Calculated properties

* LaCo4Zn8 in I4/mmm, #139: DFT-r2SCAN net magnetic moment 0.00 μB per atom
* TaMoCo4 in F-43m, #216: DFT-r2SCAN formation energy -0.03 eV per atom
* UH2Br2 in C2/m: r2SCAN+rVV10 quadrupole coupling size (Br) 39.4 MHz, highest NQR line (Br) 19.8 MHz
* TaNbRhAu in P4mm, #99: DFT-r2SCAN colour CIELAB (L*) 79, colour CIELAB (a*) -2, colour CIELAB (b*) -1, colour CIELAB (C*) 3
* Pd3Cd in I4/mmm, #139: DFT-r2SCAN mean Bader charge (Pd) -0.18 e, mean Bader charge (Cd) 0.54 e
* Sc2Rh2Ga3Ge in Cm: DFT-r2SCAN mean Bader basin volume (Sc) 11.3 Å³, mean Bader basin volume (Rh) 20.8 Å³, mean Bader basin volume (Ga) 16.4 Å³, mean Bader basin volume (Ge) 18.2 Å³
* CuAu2InTe4 in I-42m, #121: r2SCAN+rVV10 colour CIELAB (L*) 54, colour CIELAB (a*) -5, colour CIELAB (b*) -4, colour CIELAB (C*) 6
* Na2BCl5 in Cm, #8: r2SCAN+rVV10 mean electron effective mass 13.00 electron masses
* La2Cu3Ga4Al in P-4m2, #115: DFT-r2SCAN resistivity times mean free path along worst axis 25.2 ×10⁻¹⁶ Ω m²
* Rb2Si4O9 in P6_3/m, #176: DFT-r2SCAN volume 12.5 Å³ per atom
* Y3ScIn4 in P4/mmm, #123: DFT-r2SCAN states at the Fermi level 0.51 per eV per atom
* AgCuSe in Cmcm, #63: DFT-r2SCAN hole mass (along a) 0.17 m_e, hole mass (along b) 0.79 m_e, hole mass (along c) 3.1 m_e